Q: What does HSE06 ΔSCF on r2SCAN+rVV10 geometries give for an N atom (in C10H26MoN3O; bonded to H, C and Mo) of the adsorbed product of the step O-Mo(NtBu)2(NMe2)* + H2O → O-Mo(NtBu)(NHtBu)(NMe2)(OH)* (earlier: Mo(NtBu)2(NMe2)2 binds at O-H and loses NMe2 as HNMe2) on silanol-terminated SiO2 (α-cristobalite, (101) face) with 4.9 single ≡Si–OH sites per nm² (coverage 0.61 per nm²) (remark: not checked against measurements; the product may have lower forms)?
A: The core-level N 1s binding-energy shift (relative to N bonded to C and Mo in gaseous Mo(NtBu)2(NMe2)2) is 1.62 eV.

Q: What does r2SCAN on HSE06 geometries give for Ca on Hf's site next to Si on Hf's site in monoclinic HfO2 (P21/c) (charge -1, spin 1/2, about C1 symmetry, nucleus: Hf with 7 O at 2.05 to 2.23 Å, 3.1 Å from the atom with the most spin) (remark: this charge is never the stable one)?
A: The site spin magnetisation (Voronoi-cell integration) is -0.004 electrons.